We ran HSE06 on r²SCAN geometries on In2O3 (Ia-3) with Mn on 3.12% of the In sites (9.5×10²⁰ cm⁻³) (periodic array of neutral dopants, site beside 6 O, at the undoped r2SCAN lattice, site symmetry 2, no spin-orbit coupling) (remark: not checked against measurements; another form is close in energy, and other methods may prefer it) and found that its mean energy of the majority-spin Mn d level in the conduction band (above the valence band edge) is 3.74 eV, its bottom of the majority-spin Mn d level in the conduction band (above the valence band edge) is 3.72 eV, its top of the majority-spin Mn d level in the conduction band (above the valence band edge) is 3.77 eV, its filling of the majority-spin Mn d level in the conduction band is 0.0 % and its share on Mn of the majority-spin Mn d level in the conduction band is 56 %.